PBEsol ΔSCF on r2SCAN+rVV10 geometries gives a Cl atom (bonded to Hf; one of 4 alike) of intact adsorbed HfCl4 on OH–Si(111) with 100% coverage of the atop sites (at a coverage of 0.87/nm²) (remark: its lab check passed, but had no case like this; an idealized termination) an EB(Cl 2p3/2) (adsorbate-free surface E_vac = 0, calibrated to one experimental line) of 203.28 eV.
ωB97M-V/SMD//B3LYP-D4 gives GeH2(OH)–SiH3 + H2O (aqueous Ge–Si cleavage assisted by H3PO4, SiGe cluster model) (1 M etchant, 3 more waters treated explicitly, direct channel with no intermediate adduct, distinct from the lowest-lying path found) (remark: this method missed its lab check; ωB97M-V's barriers for Ge and SiGe are far above those from measured etch rates) a Gibbs energy of activation at 25 °C taken as the largest increase from the reactants or any preceding minimum of 181.1 kJ mol⁻¹.
dielectric-dependent r2SCAN hybrid on r2SCAN geometries predicts that interstitial Zn at the P core of the 30° Shockley partial in AlP in F-43m (Burgers vector 1/6⟨112⟩, line along ⟨110⟩, glide plane (111), core structure: glide set, with its core atoms paired along the line, one defect per 15.5 Å of line) (remark: the same calculation in r2SCAN missed its lab check in Si) has a dislocation binding energy with the Fermi level at the middle of the band gap, positive if attractive, defect charge +2 in the bulk and 0 at the dislocation core of 2.10 eV.
PBEsol gives the band of the antisymmetric C-H stretch of CH3 bonded to Si (6 modes per cell) at the reacting site after the step O-H* + SiMe3(NMe2) → O-SiMe3* + HNMe2 on α-quartz SiO2(10-10) with 7.6 vicinal silanols per nm² (1.3 nm² cell) (remark: the product may have lower forms) a ⟨d⟩ of the stretching bonds of 1.103 Å.
r2SCAN on HSE06 geometries predicts that a complex of an In substitutional on Hf and an In substitutional on Hf in monoclinic hafnium dioxide in P2_1/c (charge -1, spin 1/2, about C1 symmetry, nucleus: O with 1 Hf at 2.12 Å and 2 In at 2.19 to 2.27 Å, with the most spin) (remark: this charge is never the stable one; in a test radical the isotropic part was over 25% off the all-electron value) has a ¹⁷O isotropic hyperfine coupling constant of -87.4 MHz and an axial component of the ¹⁷O hyperfine tensor, (A∥ − A_iso)/2 of -112 MHz.
r2SCAN+rVV10 gives an O atom (in C5HF6O2, which has no bond to the surface; bonded to C; accepting an H bond from N; one of 2 alike) of reacted hexafluoroacetylacetone (enol) (split into C5HF6O2 (with no bond to the surface) and H (on N)) on (0001) face of GaN with three quarters of its outermost gallium atoms bound to NH2 and the remainder to NH3 (at a coverage of 0.95/nm²) (remark: the slab has an unscreened polarization field; other products may be lower) a r(O-C) of 1.23 Å, a H···A distance as acceptor A in N–H···A of 2.09 Å and a height z (z = 0 at the top heavy atom of the adsorbate-free surface) of 2.3 Å.
harmonic transition-state theory on r2SCAN+rVV10//rev-vdW-DF2 predicts that the reaction Mo(CH2CHCH2)Cp(CO)2* + H* → MoCp(CO)2* + CH3CHCH2* on Mo(321) precovered with 10.8 H per nm² (1.67 nm² cell) (remark: the same calculation in rev-vdW-DF2 missed its lab check on clean surfaces' barriers; an adsorbate's ring lies on the surface, and has nearly left its metal; the barrier may be too low, as DFT didn't follow the whole path; may be too fast, as any rise to the separated fragments isn't counted) has a log10 of the forward rate constant in site⁻¹ s⁻¹ at 200 °C and unit coverages of 1.6, a log10 of the forward rate constant in site⁻¹ s⁻¹ at 300 °C and unit coverages of 3.8 and a log10 of the forward rate constant in site⁻¹ s⁻¹ at 400 °C and unit coverages of 5.3.
r2SCAN+rVV10 gives Si dangling bond with two Si and one O back bonds near the Si(001)/SiO2 interface (1.2 Å into the Si from interface 1, total charge 0, reaction: Si• + NH3 → Si-NH2 + H) (remark: one path at one site in one model; the bonds that change differ from those named; the released atom ends up bonded, not free; only one step of a longer route, starting from an intermediate; not checked against measurements) an apparent reaction barrier measured from the isolated neutral dangling bond and gaseous NH3 of -0.17 eV.
ωB97X-D3(BJ) predicts that a reaction intermediate of CuI + AlH(CH3)2 → CuH + Al(CH3)2I (ligand exchange, gas phase) (singlet spin state, old bonds retained alongside the new) has a molar entropy at 298 K and 1 bar referenced to the isolated reactants of -156.4 J/(mol K), a length of the additional Cu-Al bond between the two reactants of 2.44 Å, a Mayer bond order (MBO) of the additional Cu–Al bond linking the reactants of 0.36 and a sum of Hirshfeld atomic charges Σq over the fragment from reactant 1 of 0.16 e.
RPBE//rev-vdW-DF2 predicts that the transfer of one hydrogen atom from NH3* to the surface, leaving NH2*, on CoAl(110) (Al/Co-terminated, 6.6 preadsorbed AlCl/nm²) (slab area 0.91 × 10⁻¹⁴ cm² per cell) (remark: not checked against measurements) has a reaction energy E_rxn, non-interacting separate adsorbates of 0.01 eV.
r2SCAN ΔSCF on r2SCAN+rVV10 geometries gives a surface Ti atom (bonded to 5 O, and to Cl of the adsorbate; 1.6 Å below the adsorbate-free surface's top heavy atom; one of 3 alike) beside intact adsorbed HfCl4 on hydroxylated (001) surface of anatase TiO2 with 4.7 terminal OH groups per nm² (at a coverage of 0.78/nm²) (remark: its lab check passed, but had no case like this; the real surface's full reconstruction is left out; its calibration, in a metal, may not carry over; less sure for a transition metal in a compound) an EB(Ti 2p3/2) (adsorbate-free surface E_vac = 0, calibrated to one experimental line) of 463.32 eV.
harmonic transition-state theory on r2SCAN+rVV10//rev-vdW-DF2 predicts that the reaction SiH4* → SiH3* + H* on Si-terminated MnP-type RhSi(011) (axes b < a < c) precovered with 8.8 Cl per nm² (1.58 nm² cell) (remark: the same calculation in rev-vdW-DF2 missed its lab check on clean surfaces' barriers; any barrier to entering the layer is left out; the saddle is mainly another motion than the bond's breaking) has a log10 γ (reaction probability per gas-phase collision with the surface, no blocking by the layer, 300 °C) of -4.2.